Calculated properties

crystal & space group & system & functional & electronic permittivity, as AMSET was given it \\
\hline
β-B2O3 & Cmc21 & temperature: 300, bands: hse06, carriers: electrons, doping: 19 & perturbation theory (r²SCAN) & 2.9 \\
OsMo$_{2}$Te$_{4}$ & P-1, no. 2 & temperature: 600, bands: hse06, carriers: electrons, doping: 19 & perturbation theory (r²SCAN) & 17.9 \\
wurtzite ZnO & P63mc & - & perturbation theory (r²SCAN) & 4.4 \\
ordered W$_{0.75}$Mo$_{0.25}$Se$_{2}$ & P-6m2, no. 187 & - & perturbation theory (r²SCAN) & 12.0 \\
NaYSnTe$_{3}$ & C2/m, no. 12 & temperature: 600, bands: hse06, carriers: holes, doping: 19 & perturbation theory (r²SCAN) & 14.5 \\
half-Heusler LuPdSb & - & temperature: 300, bands: hse06, carriers: holes, doping: 19 & perturbation theory (r²SCAN) & 16.5 \\
RaCu$_{2}$SnTe$_{4}$ & P3$_{1}$21, no. 152 & temperature: 600, bands: hse06, carriers: electrons, doping: 19 & perturbation theory (r²SCAN) & 11.2 \\
BaMg$_{4}$SnBi$_{2}$ & R-3m, no. 166 & temperature: 900, bands: hse06, carriers: electrons, doping: 19 & perturbation theory (r²SCAN) & 12.1 \\
BiGeTe$_{3}$ & R-3, no. 148 & temperature: 900, bands: hse06, carriers: holes, doping: 19 & perturbation theory (r²SCAN) & 14.9 \\
Cs$_{2}$NaNi$_{3}$RhTe$_{6}$ & R-3m, no. 166 & temperature: 300, bands: hse06, carriers: holes, doping: 19 & perturbation theory (r²SCAN) & 13.0 \\
Cu2HgSiTe2S2 & C2 & - & perturbation theory (r²SCAN) & 10.9 \\
Ga$_{2}$Te$_{3}$ (gallium sesquitelluride) & Cc, no. 9 & - & perturbation theory (r²SCAN) & 9.9 \\
BaSrMgP$_{2}$ & Cmc2$_{1}$, no. 36 & - & perturbation theory (r²SCAN) & 7.4 \\
LiGa$_{6}$Si & R-3m, no. 166 & temperature: 900, bands: hse06, carriers: holes, doping: 19 & perturbation theory (r²SCAN) & 20.4 \\
Sb$_{2}$TeS$_{2}$ & R3m, no. 160 & temperature: 900, bands: hse06, carriers: holes, doping: 19 & perturbation theory (r²SCAN) & 20.6 \\
Rb2PtSe2 & Immm & temperature: 600, bands: hse06, carriers: electrons, doping: 19 & perturbation theory (r²SCAN) & 5.4 \\
Sr$_{3}$LaBi$_{3}$ & C2, no. 5 & - & perturbation theory (r²SCAN) & 12.6 \\
In$_{4}$S$_{3}$ & Pnma, no. 62 & temperature: 900, bands: hse06, carriers: holes, doping: 19 & perturbation theory (r²SCAN) & 8.1 \\
Cu$_{4}$CdZnO$_{8}$ & I-4m2, no. 119 & - & perturbation theory (r²SCAN) & 7.0 \\
Ra$_{2}$AuP & Fm-3m, no. 225 & temperature: 600, bands: hse06, carriers: electrons, doping: 19 & perturbation theory (r²SCAN) & 14.1 \\
SnGe3Se4 & R3m & temperature: 900, bands: hse06, carriers: electrons, doping: 19 & perturbation theory (r²SCAN) & 25.6 \\
Rb$_{2}$GaAlSn$_{4}$ & P2$_{1}$, no. 4 & - & perturbation theory (r²SCAN) & 19.6 \\
MgCdSn$_{2}$O$_{6}$ & R3, no. 146 & temperature: 300, bands: hse06, carriers: electrons, doping: 19 & perturbation theory (r²SCAN) & 3.9 \\
ordered GaAs$_{0.75}$P$_{0.25}$ & P-43m, no. 215 & - & perturbation theory (r²SCAN) & 10.9 \\